Computed values

Within r²SCAN+rVV10, As1 Ir2 O5 (#62) is found to have a magnetic moment of 0.00 μB/atom.

Within r²SCAN, Ca6 Hg1 O8 (#225) is found to have a formation energy of -2.56 eV/atom.

Within r²SCAN, Rb7Si2O7(NO3) (R3) is found to have a magnetic moment of 0.00 μB/atom.

Within r²SCAN+U, Lu2MnO4 (P21/c) is found to have a magnetic moment of 0.00 μB/atom.

A (110) slab of ammonium copper trifluoride (NH4CuF3) (#43) was studied in r²SCAN+rVV10, where its ionization potential equals 6.13 eV.

Sn2 Ti1 (#70) was studied in r²SCAN, where its density equals 7.05 g/cm³, its cohesive energy equals 3.95 eV/atom and its states at Fermi level equals 0.677 per eV per atom.

Ca1 Te4 Y2 (#12) was studied in HSE06, where its theoretical band gap equals 1.53 eV.

Within r²SCAN, the (22-43) surface of NbGe2 (P6222) is found to have a work function of 4.38 eV.